{"formula": "Mo5B2P", "sg": "Fmmm", "case": "Se substituting for P, 1 in 4", "xc": "r²SCAN+SOC", "remark": "doubtful: it includes the strain energy of another functional's geometry", "substitution energy E_sub [eV]": 2.35}
{"formula": "LaYRh2Ge4", "sg": "C2/m", "case": "Si substituting for Ge (site 2 of 3), 1 in 16", "xc": "r²SCAN+SOC", "remark": "doubtful: it includes the strain energy of another functional's geometry", "substitution energy E_sub [eV]": 0.04}
{"formula": "alpha-FeSi2", "case": "substitutional Ca on the Fe site, 1 in 8", "xc": "GGA-PBEsol", "substitution energy E_sub [eV]": 5.56}
{"formula": "O1-NiO2", "sg": "P-3m1", "case": "Cu substituting for Ni, 1 in 9", "xc": "vdW-DF-cx", "remark": "doubtful: it includes the strain energy of another functional's geometry", "substitution energy E_sub [eV]": 2.02}
{"formula": "tetragonal magnesium lanthanum silicide (MgLa2Si2)", "sg": "P4/mbm, no. 127", "case": "substitutional Ba on the La site, 1 in 12", "xc": "PET-OMat-S (machine-learned potential)", "substitution energy E_sub [eV]": 1.35}
{"formula": "ScCu2O4", "sg": "C2/c", "case": "Lu substituting for Sc, 1 in 4", "xc": "MACE-MPA-0 (machine-learned potential)", "substitution energy E_sub [eV]": -0.71}
{"formula": "cubic ruthenium zinc antimonide (Ru9Zn7Sb8)", "sg": "Fm-3m, no. 225", "case": "substitutional Sn on the Sb site (4-fold site), 1 in 8", "xc": "mBEEF", "remark": "doubtful: it includes the strain energy of another functional's geometry", "substitution energy E_sub [eV]": 0.63}
{"formula": "cubic intermetallic Zr2MoCu", "sg": "Fm-3m, no. 225", "case": "substitutional vanadium on the Mo site, 1 in 8", "xc": "PET-OMat-S (machine-learned potential)", "substitution energy E_sub [eV]": 0.52}
{"formula": "hexagonal intermetallic Mg7Y3Ru", "sg": "P63/mmc, no. 194", "case": "substitutional Ir on the Ru site, 1 in 4", "xc": "BLYP", "remark": "doubtful: it includes the strain energy of another functional's geometry", "substitution energy E_sub [eV]": -1.08}
{"formula": "trigonal Ac2PH2Br", "sg": "P-3m1, no. 164", "case": "substitutional Te on the Br site, 1 in 4", "xc": "r²SCAN", "substitution energy E_sub [eV]": 2.10}
{"formula": "alpha-PbO", "sg": "P4/nmm, no. 129", "case": "substitutional As on the Pb site, 1 in 16", "xc": "HSE", "remark": "doubtful: it includes the strain energy of another functional's geometry", "substitution energy E_sub [eV]": 1.39}
{"formula": "tetragonal platinum palladium antimonide (Pt9Pd2Sb)", "sg": "P4/mmm, no. 123", "case": "substitutional Ag on the Pd site, 1 in 8", "xc": "GGA-PBEsol", "substitution energy E_sub [eV]": 0.14}
{"formula": "orthorhombic intermetallic SrZrCu10", "sg": "Pmmm, no. 47", "case": "substitutional Pd on the Cu site (site 2 of 5), 1 in 20", "xc": "HSE", "substitution energy E_sub [eV]": -1.11}
{"formula": "rhombohedral Ta2CSb2", "sg": "R-3m, no. 166", "case": "substitutional W on the Ta site, 1 in 14", "xc": "rVV10", "substitution energy E_sub [eV]": 1.11}
{"formula": "monoclinic ordered In0.75Al0.25P0.5Sb0.5", "sg": "Pm, no. 6", "case": "substitutional Se on the P site (next to 1 Al and 3 In), 1 in 8", "xc": "mBEEF", "remark": "doubtful: it includes the strain energy of another functional's geometry", "substitution energy E_sub [eV]": 0.48}
{"formula": "monoclinic UI2O8", "sg": "P21/c, no. 14", "case": "substitutional S on the O site (site 2 of 4), 1 in 32", "xc": "GGA-PBEsol", "substitution energy E_sub [eV]": 3.47}
{"formula": "monoclinic Ba2BiTaO6", "case": "substitutional Sr on the Ba site, 1 in 8", "xc": "PET-OMat-S+D3(BJ) (machine-learned potential)", "substitution energy E_sub [eV]": 0.02}
{"formula": "cubic intermetallic TiCu2Al", "sg": "Fm-3m, no. 225", "case": "substitutional Ta on the Cu site, 1 in 16", "xc": "r²SCAN+D3(BJ)", "substitution energy E_sub [eV]": 1.59}
{"formula": "CaAu2AgZn2", "sg": "P-3m1", "case": "Hg substituting for Zn, 1 in 12", "xc": "SevenNet-0 (machine-learned potential)", "substitution energy E_sub [eV]": 0.45}
{"formula": "γ-Nb5Si3", "case": "substitutional Rh on the Nb site (8-fold site), 1 in 20", "xc": "GAM", "substitution energy E_sub [eV]": 0.41}
{"formula": "triclinic CsPH", "sg": "P1, no. 1", "case": "substitutional K on the Cs site (10-fold site), 1 in 12", "xc": "r²SCAN+D4", "substitution energy E_sub [eV]": 0.23}
{"formula": "trigonal GaAl5As3Sb3", "sg": "P3m1, no. 156", "case": "substitutional P on the As site (next to 1 Al and 3 Ga), 1 in 12", "xc": "HSE", "substitution energy E_sub [eV]": 0.07}
{"formula": "TiRh3", "sg": "Pm-3m", "case": "Fe substituting for Ti, 1 in 8", "xc": "GGA-PBEsol", "substitution energy E_sub [eV]": 2.51}
{"formula": "LaTiO3", "sg": "R-3c", "case": "N substituting for O, 1 in 18", "xc": "DFT-LDA", "remark": "doubtful: it includes the strain energy of another functional's geometry", "substitution energy E_sub [eV]": 1.96}
{"formula": "trigonal magnesium niobium oxide (Mg3Nb6O11)", "sg": "P-3m1, no. 164", "case": "substitutional W on the Nb site, 1 in 12", "xc": "optB88-vdW", "remark": "doubtful: it includes the strain energy of another functional's geometry", "substitution energy E_sub [eV]": 1.42}
{"formula": "V4In2CN", "sg": "P-3m1", "case": "Si substituting for C, 1 in 4", "xc": "DFT-LDA", "remark": "doubtful: it includes the strain energy of another functional's geometry", "substitution energy E_sub [eV]": 3.39}
{"formula": "CuC2N3", "sg": "Cmcm", "case": "Sn substituting for Cu, 1 in 6", "xc": "DFT-LDA", "remark": "doubtful: it includes the strain energy of another functional's geometry", "substitution energy E_sub [eV]": 1.16}
{"formula": "cubic titanium gold carbide (Ti3AuC)", "sg": "Pm-3m, no. 221", "case": "substitutional Si on the C site, 1 in 8", "xc": "r²SCAN+rVV10", "substitution energy E_sub [eV]": 4.92}
{"formula": "tetragonal vanadium sulfide (V5S4)", "sg": "I4/m, no. 87", "case": "substitutional Sn on the vanadium site (7-fold site), 1 in 15", "xc": "PET-OMat-S (machine-learned potential)", "substitution energy E_sub [eV]": 4.49}
{"formula": "Y3Zn4Al7", "sg": "C2/m", "case": "Ga substituting for Zn (9-fold site), 1 in 12", "xc": "PET-OMat-S (machine-learned potential)", "substitution energy E_sub [eV]": -0.08}
{"formula": "Ba2Ti13O22", "sg": "Cmce", "case": "S substituting for O (site 5 of 7), 1 in 44", "xc": "BEEF-vdW", "substitution energy E_sub [eV]": 4.08}
{"formula": "tetragonal intermetallic Pt2PdAl", "sg": "P4/mbm, no. 127", "case": "substitutional Hg on the Al site, 1 in 8", "xc": "SevenNet-0 (machine-learned potential)", "remark": "doubtful: it relaxed to a cell whose proportions differ from the given one's by over 8%", "substitution energy E_sub [eV]": 2.70}